{"formula": "Fm-3m YH2(111) on P63/mmc La(0001)", "xc": "r2SCAN+rVV10", "shortest interatomic distance across the interface [Å]": 2.45, "Φ(film) − Φ(substrate) [eV]": -0.546}
{"formula": "monoclinic Ag2ZnSiS4(010) with an orthorhombic ZrPtGe(001) overlayer", "xc": "r2SCAN+rVV10", "shortest interatomic distance across the interface [Å]": 2.62, "interface dipole potential [eV]": -0.564}
{"formula": "monoclinic Ni3Sn4(100) with an orthorhombic PdSi(101) overlayer", "xc": "r2SCAN+rVV10", "shortest interatomic distance across the interface [Å]": 2.19}
{"formula": "cubic AlP(100) with a cubic NaI(100) overlayer, coincidence cell 2", "xc": "r2SCAN+rVV10", "shortest interatomic distance across the interface [Å]": 2.72}
{"formula": "orthorhombic BeO2H2(011) with a cubic TiN(100) overlayer", "xc": "r2SCAN+rVV10", "shortest interatomic distance across the interface [Å]": 2.18, "interface dipole potential [eV]": 1.27}
{"formula": "cubic ZrO2(110) with an orthorhombic Ni2Si(001) overlayer", "xc": "r2SCAN+rVV10", "shortest interatomic distance across the interface [Å]": 1.75, "interface dipole potential [eV]": 1.86}
{"formula": "cubic CdF2(110) with a cubic TiN(100) overlayer", "xc": "r2SCAN+rVV10", "shortest interatomic distance across the interface [Å]": 1.95, "interface dipole potential [eV]": -0.996}
{"formula": "cubic Bi4Si3O12(100) with a cubic Al(100) overlayer", "xc": "r2SCAN+rVV10", "shortest interatomic distance across the interface [Å]": 1.79}
{"formula": "I4/mmm NbPd3(101) on R-3m NaInSe2(01-12)", "xc": "r2SCAN+rVV10", "shortest interatomic distance across the interface [Å]": 2.55, "interface dipole potential [eV]": -0.663}
{"formula": "orthorhombic BiTaO4(010) with a rhombohedral Sb(0001) overlayer", "xc": "r2SCAN+rVV10", "shortest interatomic distance across the interface [Å]": 3.50, "interface dipole potential [eV]": 0.199}
{"formula": "orthorhombic K2PtS2(011) with a tetragonal TiAl3(101) overlayer", "xc": "r2SCAN+rVV10", "shortest interatomic distance across the interface [Å]": 2.39, "interface dipole potential [eV]": 2.76}
{"formula": "I-4 Ni3P(110) on R-3 Y6WO12(10-11)", "xc": "r2SCAN+rVV10", "shortest interatomic distance across the interface [Å]": 1.90, "interface dipole potential [eV]": 1.01}
{"formula": "triclinic Nb2Se9(010) with a cubic Al(111) overlayer, coincidence cell 2", "xc": "r2SCAN+rVV10", "shortest interatomic distance across the interface [Å]": 2.44, "interface dipole potential [eV]": -1.27}
{"formula": "I4/mmm ZrH2(101) on F-43m InAs(110), fit 2", "xc": "r2SCAN+rVV10", "shortest interatomic distance across the interface [Å]": 2.57, "interface dipole potential [eV]": -0.430}
{"formula": "orthorhombic AlTaO4(010) with a trigonal Ni2In3(01-11) overlayer", "xc": "r2SCAN+rVV10", "shortest interatomic distance across the interface [Å]": 2.29, "interface dipole potential [eV]": 0.406}
{"formula": "Fm-3m Pt(111) on Fm-3m Na2Se(110), fit 3", "xc": "r2SCAN+rVV10", "shortest interatomic distance across the interface [Å]": 2.52, "interface dipole potential [eV]": 2.50}
{"formula": "cubic HfPdSn(110) with a trigonal TiSe2(0001) overlayer", "xc": "r2SCAN+rVV10", "shortest interatomic distance across the interface [Å]": 2.49, "interface dipole potential [eV]": 1.38}
{"formula": "hexagonal AgCoO2(10-12) with a cubic ScPt(110) overlayer", "xc": "r2SCAN+rVV10", "shortest interatomic distance across the interface [Å]": 1.97, "interface dipole potential [eV]": -0.528}
{"formula": "monoclinic ScAl3N4(010) [wurtzite (11-20)] with a cubic Cu(111) overlayer", "xc": "r2SCAN+rVV10", "shortest interatomic distance across the interface [Å]": 2.01, "interface dipole potential [eV]": 1.54}
{"formula": "hexagonal SrAs(10-10) with a hexagonal Tl(10-11) overlayer", "xc": "r2SCAN+rVV10", "shortest interatomic distance across the interface [Å]": 2.90, "interface dipole potential [eV]": 0.872}
{"formula": "Fm-3m Rh(110) on F-43m DyNiSb(110)", "xc": "r2SCAN+rVV10", "shortest interatomic distance across the interface [Å]": 2.56, "interface dipole potential [eV]": 1.09}
{"formula": "cubic Lu2O3(100) with a cubic Pd(100) overlayer", "xc": "r2SCAN+rVV10", "shortest interatomic distance across the interface [Å]": 1.98, "interface dipole potential [eV]": 1.68}
{"formula": "Fm-3m HfN(100) on Fm-3m Cs2ZrCl6(100)", "xc": "r2SCAN+rVV10", "shortest interatomic distance across the interface [Å]": 2.71, "interface dipole potential [eV]": 0.100}
{"formula": "rhombohedral B6P(10-11) with a cubic CoSi2(110) overlayer", "xc": "r2SCAN+rVV10", "shortest interatomic distance across the interface [Å]": 1.99, "interface dipole potential [eV]": -0.685}